Computed values

According to HSE06, Li4SnS4 in Pnma has a calculated E_g^dir of 3.48 eV, a calculated band gap with SOC of 3.46 eV and a calculated minimum direct band gap with spin-orbit coupling of 3.46 eV. Experiment gives it a band gap of 3.54 eV (orthorhombic).
At the HSE06 level, Ca3N2 in Pbcn shows a calculated E_g^dir of 2.31 eV and a calculated band gap with SOC of 2.26 eV. When Ca3N2 (α, anti-bixbyite, Ia-3) is measured, the band gap is 1.55 eV.
According to HSE06, rhombohedral RbLi2InBr6 in R-3, No. 148 has a calculated E_g^dir of 4.19 eV, a calculated band gap with SOC of 4.00 eV and a calculated minimum direct band gap with spin-orbit coupling of 4.00 eV.
According to HSE06, orthorhombic CH5BN2S in Pnma, No. 62 has a calculated E_g^dir of 5.04 eV and a calculated band gap with SOC of 5.03 eV.
According to HSE06, monoclinic SrSnGeO5 in C2/c, No. 15 has a calculated E_g^dir of 4.42 eV, a calculated band gap with SOC of 4.35 eV and a calculated minimum direct band gap with spin-orbit coupling of 4.42 eV.
At the HSE06 level, monoclinic FrCu2Cl6 in C2/m, No. 12 shows a calculated E_g^dir of 0.66 eV and a calculated band gap with SOC of 0.63 eV.
At the HSE06 level, orthorhombic Rb4P2Se6·4H2O in Pnnm, No. 58 shows a calculated E_g^dir of 2.47 eV and a calculated band gap with SOC of 2.46 eV.
According to HSE06, RuC3O3Br2 in C2/m has a calculated E_g^dir of 3.50 eV and a calculated band gap with SOC of 3.40 eV.
According to HSE06, triclinic C36H30Br2MnO2P2 in P1, No. 1 has a calculated E_g^dir of 4.21 eV.
At the r2SCAN level, trigonal MgVAsO6 in P-31c, No. 163 shows a calculated E_g^dir of 1.82 eV.
According to HSE06, monoclinic LiLa(CN2)2 in P21/m, No. 11 has a calculated E_g^dir of 4.37 eV and a calculated band gap with SOC of 4.27 eV.
At the HSE06 level, monoclinic C12H9EuN2O8 in Cc, No. 9 shows a calculated E_g^dir of 1.87 eV.
At the r²SCAN+U+rVV10 level, monoclinic VBr3 in C2/c, No. 15 shows a calculated E_g^dir of 1.44 eV.
According to HSE06, Na2PdCl6 in P21/c has a calculated E_g^dir of 2.78 eV and a calculated band gap with SOC of 2.73 eV.
According to r2SCAN, tetragonal MgP4 in P41212, No. 92 has a calculated E_g^dir of 1.69 eV.
According to HSE06, SrCa2MoN4 in Pbca has a calculated E_g^dir of 3.45 eV and a calculated band gap with SOC of 3.44 eV.